Simulation summary

* titanium disilicide (TiSi2) [Fddd], interstitial helium (He(i)) diffusion, a < b < c setting, in the [001] direction, where diffusion is fastest: RPBE + harmonic transition-state theory on rescaled r²SCAN geometries and vibrations (remark: not checked against measurements; most of the impurity would be trapped at vacancies, so a measured diffusivity would be lower) common logarithm of the diffusion constant in m² s⁻¹ at 100 °C -9.4, common logarithm of the diffusion constant in m² s⁻¹ at 400 °C -8.1, common logarithm of the diffusion constant in m² s⁻¹ at 800 °C -7.4, diffusion activation energy Q (from the slope of the Arrhenius plot at 400 °C) 0.23 eV, log₁₀ of the diffusivity prefactor in m²/s at 400 °C -6.4
* copper dialuminide (CuAl2) [I4/mcm], interstitial hydrogen (H(i)) diffusion, over-barrier hopping only, along [001], where diffusion is fastest: r²SCAN + harmonic transition-state theory (remark: not checked against measurements; in at least one functional the barrier is too small to resolve; rough, as the barrier is comparable to kT) common logarithm of the diffusion constant in m² s⁻¹ at 100 °C -7.4, common logarithm of the diffusion constant in m² s⁻¹ at 400 °C -7.4, common logarithm of the diffusion constant in m² s⁻¹ at 800 °C -7.4, diffusion activation energy Q (from the slope of the Arrhenius plot at 400 °C) 0.01 eV, log₁₀ of the diffusivity prefactor in m²/s at 400 °C -7.3
* Ni3Si [Pm-3m], B migration by the interstitial mechanism: r²SCAN+rVV10 + harmonic transition-state theory on rescaled r²SCAN geometries and vibrations (remark: not checked against measurements; most of the impurity would be trapped at vacancies, so a measured diffusivity would be lower) common logarithm of the diffusion constant in m² s⁻¹ at 100 °C -25.6, common logarithm of the diffusion constant in m² s⁻¹ at 400 °C -16.5, common logarithm of the diffusion constant in m² s⁻¹ at 800 °C -12.3, diffusion activation energy Q (from the slope of the Arrhenius plot at 400 °C) 1.51 eV, log₁₀ of the diffusivity prefactor in m²/s at 400 °C -5.3
* tungsten carbide (WC) [P-6m2], interstitial hydrogen (H(i)) diffusion, ∥ (001) plane, direction of lowest diffusivity, no quantum tunneling: r²SCAN+rVV10 + harmonic transition-state theory on rescaled r²SCAN geometries and vibrations (remark: not checked against measurements) common logarithm of the diffusion constant in m² s⁻¹ at 100 °C -25.8, common logarithm of the diffusion constant in m² s⁻¹ at 400 °C -16.9, common logarithm of the diffusion constant in m² s⁻¹ at 800 °C -12.8, diffusion activation energy Q (from the slope of the Arrhenius plot at 400 °C) 1.48 eV, log₁₀ of the diffusivity prefactor in m²/s at 400 °C -5.8
* Ti2N [P42/mnm], H migration by the interstitial mechanism, no tunneling, in the fastest direction, along [001]: RPBE + harmonic transition-state theory on rescaled r²SCAN geometries and vibrations (remark: not checked against measurements; rough, as the barrier is comparable to kT) common logarithm of the diffusion constant in m² s⁻¹ at 100 °C -7.0, common logarithm of the diffusion constant in m² s⁻¹ at 400 °C -6.7, common logarithm of the diffusion constant in m² s⁻¹ at 800 °C -6.5, diffusion activation energy Q (from the slope of the Arrhenius plot at 400 °C) 0.07 eV, log₁₀ of the diffusivity prefactor in m²/s at 400 °C -6.2
* added carbon atom in amorphous Ta2N, average over simulation cells, without tunneling correction: RPBE + harmonic transition-state theory on rescaled r²SCAN geometries and vibrations (remark: not checked against measurements; an unconverged hop may be higher; for H in metallic glasses such barriers are mostly above the measured ones; a learned potential made the glass; may be off by several orders of magnitude) decadic logarithm of the 25 °C diffusion constant in m²/s -47.4, decadic logarithm of the 100 °C diffusion constant in m²/s -39.2, decadic logarithm of the 400 °C diffusion constant in m²/s -24.7
* osmium (Os) [P63/mmc], interstitial hydrogen (H(i)) diffusion, ∥ (001) plane, direction of lowest diffusivity, no quantum tunneling: PBEsol + harmonic transition-state theory on rescaled r²SCAN geometries and vibrations (remark: the same calculation in r2SCAN missed its lab check on activation energies) common logarithm of the diffusion constant in m² s⁻¹ at 100 °C -17.9, common logarithm of the diffusion constant in m² s⁻¹ at 400 °C -12.6, common logarithm of the diffusion constant in m² s⁻¹ at 800 °C -10.2, diffusion activation energy Q (from the slope of the Arrhenius plot at 400 °C) 0.87 eV, log₁₀ of the diffusivity prefactor in m²/s at 400 °C -6.1
* IrO2 [P42/mnm], F migration by the interstitial mechanism, in the slowest direction, within the (001) plane: r²SCAN+rVV10 + harmonic transition-state theory on rescaled r²SCAN geometries and vibrations (remark: not checked against measurements; most of the impurity would be trapped at vacancies, so a measured diffusivity would be lower) common logarithm of the diffusion constant in m² s⁻¹ at 100 °C -37.3, common logarithm of the diffusion constant in m² s⁻¹ at 400 °C -23.4, common logarithm of the diffusion constant in m² s⁻¹ at 800 °C -17.0, diffusion activation energy Q (from the slope of the Arrhenius plot at 400 °C) 2.31 eV, log₁₀ of the diffusivity prefactor in m²/s at 400 °C -6.1
* zirconium (Zr) [P63/mmc], interstitial nitrogen (N(i)) diffusion, along the fastest diffusion direction, nearly isotropic: RPBE + harmonic transition-state theory on rescaled r²SCAN geometries and vibrations (remark: the same calculation in r2SCAN missed its lab check on diffusivities) common logarithm of the diffusion constant in m² s⁻¹ at 100 °C -36.0, common logarithm of the diffusion constant in m² s⁻¹ at 400 °C -22.6, common logarithm of the diffusion constant in m² s⁻¹ at 800 °C -16.4, diffusion activation energy Q (from the slope of the Arrhenius plot at 400 °C) 2.22 eV, log₁₀ of the diffusivity prefactor in m²/s at 400 °C -6.0
* AlOs [Pm-3m], interstitial boron (B(i)) diffusion: RPBE + harmonic transition-state theory on rescaled r²SCAN geometries and vibrations (remark: not checked against measurements) common logarithm of the diffusion constant in m² s⁻¹ at 100 °C -28.1, common logarithm of the diffusion constant in m² s⁻¹ at 400 °C -18.0, common logarithm of the diffusion constant in m² s⁻¹ at 800 °C -13.3, diffusion activation energy Q (from the slope of the Arrhenius plot at 400 °C) 1.68 eV, log₁₀ of the diffusivity prefactor in m²/s at 400 °C -5.4
* niobium (Nb) [Im-3m], interstitial nitrogen (N(i)) diffusion: RPBE + harmonic transition-state theory on rescaled r²SCAN geometries and vibrations (remark: the same calculation in r2SCAN missed its lab check on diffusivities) common logarithm of the diffusion constant in m² s⁻¹ at 100 °C -24.5, common logarithm of the diffusion constant in m² s⁻¹ at 400 °C -16.5, common logarithm of the diffusion constant in m² s⁻¹ at 800 °C -12.8, diffusion activation energy Q (from the slope of the Arrhenius plot at 400 °C) 1.33 eV, log₁₀ of the diffusivity prefactor in m²/s at 400 °C -6.6
* TiAlN2 [I41/amd], H migration by the interstitial mechanism, no tunneling, in the slowest direction, along [001]: RPBE + harmonic transition-state theory on rescaled r²SCAN geometries and vibrations (remark: not checked against measurements; most of the impurity would be trapped at vacancies, so a measured diffusivity would be lower) common logarithm of the diffusion constant in m² s⁻¹ at 100 °C -10.6, common logarithm of the diffusion constant in m² s⁻¹ at 400 °C -8.7, common logarithm of the diffusion constant in m² s⁻¹ at 800 °C -7.9, diffusion activation energy Q (from the slope of the Arrhenius plot at 400 °C) 0.31 eV, log₁₀ of the diffusivity prefactor in m²/s at 400 °C -6.4
* TiAl3 [I4/mmm], N migration by the interstitial mechanism, in the fastest direction, within the (001) plane: r²SCAN + harmonic transition-state theory (remark: not checked against measurements) common logarithm of the diffusion constant in m² s⁻¹ at 100 °C -25.7, common logarithm of the diffusion constant in m² s⁻¹ at 400 °C -17.0, common logarithm of the diffusion constant in m² s⁻¹ at 800 °C -13.0, diffusion activation energy Q (from the slope of the Arrhenius plot at 400 °C) 1.44 eV, log₁₀ of the diffusivity prefactor in m²/s at 400 °C -6.3
* cobalt (Co) [P63/mmc], interstitial hydrogen (H(i)) diffusion, ferromagnetic, no tunneling, in the fastest direction, nearly isotropic: r²SCAN + harmonic transition-state theory on rescaled RPBE geometries and vibrations (remark: the same calculation in RPBE missed its lab check on activation energies; this functional tends to overestimate metals' moments) common logarithm of the diffusion constant in m² s⁻¹ at 100 °C -14.5, common logarithm of the diffusion constant in m² s⁻¹ at 400 °C -10.7, common logarithm of the diffusion constant in m² s⁻¹ at 800 °C -9.0, diffusion activation energy Q (from the slope of the Arrhenius plot at 400 °C) 0.62 eV, log₁₀ of the diffusivity prefactor in m²/s at 400 °C -6.1
* titanium (Ti) [P63/mmc], interstitial oxygen (O(i)) diffusion, slowest diffusion direction, almost isotropic: RPBE + harmonic transition-state theory on rescaled r²SCAN geometries and vibrations (remark: the same calculation in r2SCAN missed its lab check on diffusivities) common logarithm of the diffusion constant in m² s⁻¹ at 100 °C -32.1, common logarithm of the diffusion constant in m² s⁻¹ at 400 °C -20.5, common logarithm of the diffusion constant in m² s⁻¹ at 800 °C -15.1, diffusion activation energy Q (from the slope of the Arrhenius plot at 400 °C) 1.92 eV, log₁₀ of the diffusivity prefactor in m²/s at 400 °C -6.1
* added hydrogen atom in amorphous Pd80Si20, average over simulation cells, without tunneling correction: r²SCAN + harmonic transition-state theory (remark: this method missed its lab check on diffusion barriers; for H in metallic glasses such barriers are mostly above the measured ones; a learned potential made the glass; may be off by several orders of magnitude) decadic logarithm of the 25 °C diffusion constant in m²/s -13.3, decadic logarithm of the 100 °C diffusion constant in m²/s -12.0, decadic logarithm of the 400 °C diffusion constant in m²/s -9.7
* AlIr [Pm-3m], interstitial sulfur (S(i)) diffusion: PBEsol + harmonic transition-state theory on rescaled r²SCAN geometries and vibrations (remark: not checked against measurements; the real crystal is probably full of vacancies, unlike this ideal one; the small cell strains the interstitial, raising its energy; the small cell strains the saddle, raising its energy; most of the impurity would be trapped at vacancies, so a measured diffusivity would be lower) common logarithm of the diffusion constant in m² s⁻¹ at 100 °C -17.4, common logarithm of the diffusion constant in m² s⁻¹ at 400 °C -12.8, common logarithm of the diffusion constant in m² s⁻¹ at 800 °C -10.7, diffusion activation energy Q (from the slope of the Arrhenius plot at 400 °C) 0.75 eV, log₁₀ of the diffusivity prefactor in m²/s at 400 °C -7.2
* Cu [Fm-3m], He migration by the interstitial mechanism: RPBE + harmonic transition-state theory on rescaled r²SCAN geometries and vibrations (remark: not checked against measurements; rough, as the barrier is comparable to kT; most of the impurity would be trapped at vacancies, so a measured diffusivity would be lower) common logarithm of the diffusion constant in m² s⁻¹ at 100 °C -7.4, common logarithm of the diffusion constant in m² s⁻¹ at 400 °C -7.1, common logarithm of the diffusion constant in m² s⁻¹ at 800 °C -6.9, diffusion activation energy Q (from the slope of the Arrhenius plot at 400 °C) 0.05 eV, log₁₀ of the diffusivity prefactor in m²/s at 400 °C -6.7
* trinickel aluminide (Ni3Al) [Pm-3m], interstitial chlorine (Cl(i)) diffusion: PBEsol + harmonic transition-state theory on rescaled r²SCAN geometries and vibrations (remark: not checked against measurements; run without spin, though r2SCAN would give the crystal moments; the small cell strains the interstitial, raising its energy; the small cell strains the saddle, raising its energy; most of the impurity would be trapped at vacancies, so a measured diffusivity would be lower) common logarithm of the diffusion constant in m² s⁻¹ at 100 °C -25.0, common logarithm of the diffusion constant in m² s⁻¹ at 400 °C -16.9, common logarithm of the diffusion constant in m² s⁻¹ at 800 °C -13.1, diffusion activation energy Q (from the slope of the Arrhenius plot at 400 °C) 1.34 eV, log₁₀ of the diffusivity prefactor in m²/s at 400 °C -6.8
* an extra H atom in amorphous Ta50N32O18, mean over cells, no tunneling: r²SCAN + harmonic transition-state theory (remark: not checked against measurements; for H in metallic glasses such barriers are mostly above the measured ones; a learned potential made the glass; may be off by several orders of magnitude) decadic logarithm of the 25 °C diffusion constant in m²/s -27.8, decadic logarithm of the 100 °C diffusion constant in m²/s -23.5, decadic logarithm of the 400 °C diffusion constant in m²/s -15.8
* AlMo3 [Pm-3n], interstitial fluorine (F(i)) diffusion: RPBE + harmonic transition-state theory on rescaled r²SCAN geometries and vibrations (remark: not checked against measurements) common logarithm of the diffusion constant in m² s⁻¹ at 100 °C -10.3, common logarithm of the diffusion constant in m² s⁻¹ at 400 °C -8.8, common logarithm of the diffusion constant in m² s⁻¹ at 800 °C -8.1, diffusion activation energy Q (from the slope of the Arrhenius plot at 400 °C) 0.25 eV, log₁₀ of the diffusivity prefactor in m²/s at 400 °C -6.9
* palladium silicide (Pd2Si) [P-62m], interstitial nitrogen (N(i)) diffusion, in the (001) plane, where transport is slowest: RPBE + harmonic transition-state theory on rescaled r²SCAN geometries and vibrations (remark: not checked against measurements; one saddle of the network is mostly a move of host atoms, with an assumed prefactor) common logarithm of the diffusion constant in m² s⁻¹ at 100 °C -28.8, common logarithm of the diffusion constant in m² s⁻¹ at 400 °C -19.1, common logarithm of the diffusion constant in m² s⁻¹ at 800 °C -14.5, diffusion activation energy Q (from the slope of the Arrhenius plot at 400 °C) 1.62 eV, log₁₀ of the diffusivity prefactor in m²/s at 400 °C -6.9
* AuAl2 [Fm-3m], H migration by the interstitial mechanism, no tunneling: RPBE + harmonic transition-state theory on rescaled r²SCAN geometries and vibrations (remark: not checked against measurements; rough, as the barrier is comparable to kT) common logarithm of the diffusion constant in m² s⁻¹ at 100 °C -8.0, common logarithm of the diffusion constant in m² s⁻¹ at 400 °C -7.8, common logarithm of the diffusion constant in m² s⁻¹ at 800 °C -7.8, diffusion activation energy Q (from the slope of the Arrhenius plot at 400 °C) 0.03 eV, log₁₀ of the diffusivity prefactor in m²/s at 400 °C -7.6
* tungsten (W) [Im-3m], interstitial chlorine (Cl(i)) diffusion: r²SCAN + harmonic transition-state theory (remark: not checked against measurements; most of the impurity would be trapped at vacancies, so a measured diffusivity would be lower) common logarithm of the diffusion constant in m² s⁻¹ at 100 °C -9.5, common logarithm of the diffusion constant in m² s⁻¹ at 400 °C -8.4, common logarithm of the diffusion constant in m² s⁻¹ at 800 °C -7.9, diffusion activation energy Q (from the slope of the Arrhenius plot at 400 °C) 0.18 eV, log₁₀ of the diffusivity prefactor in m²/s at 400 °C -7.1